| compound | system | method | remark | Ev(doped) − Ev(undoped) for the lowest sublevel of the split edge [eV] | share of the valence-band-edge spectral weight in the lowest split level [%] | shift caused by doping in the second lowest of the levels split from the top of the valence band [eV] | spectral weight w of the second-lowest-lying state split from the VB edge [%] |
|---|---|---|---|---|---|---|---|
| β-Ga2O3 (C2/m) with 5.56% I occupancy of the O sublattice (N_I = 3.2×10²¹ cm⁻³) | q = 0 dopants in a periodic supercell, 3 Ga first neighbours incl. 1 tetrahedral Ga, undoped-host r2SCAN lattice parameters, scalar-relativistic | HSE06 on r2SCAN geometries | not checked against measurements; the valence band edge is ill-defined | -0.262 | 53 | 1.293 | 23 |
| heavily F-doped In2O3 (Ia-3) with 1.04% substitution on the O sublattice (4.8×10²⁰ cm⁻³) | periodically repeated neutral dopants, lattice constants fixed at the undoped r2SCAN values, no SOC | LAK on r2SCAN geometries | not checked against measurements | -0.138 | 8 | -0.004 | 90 |